Computed values

| Formula | System | Theory | Remark | net growth per cycle (GPC) of Ru at 200 °C [atoms/nm²] | net growth per cycle (GPC) of Ru at 300 °C [atoms/nm²] |
|---|---|---|---|---|---|
| thermal ALD of Ru on Ru(0001) from Ru(PhEt)(chd), then NH3, then H2 | doses: 10 Pa for 2 s then 100 Pa for 10 s then 100 Pa for 10 s, with 5 s purges, PhEt: ethylbenzene, chd: 1,3-cyclohexadiene | a mean-field microkinetic model on rev-vdW-DF2 (worse than guessing on published processes) | this model missed its lab check; the model has no sink for the precursor's carbon, so any that stays limits growth; no growth of Ru, with solid C favoured; that may be false, as this functional puts deposition too far uphill | 0.00 | 0.087 |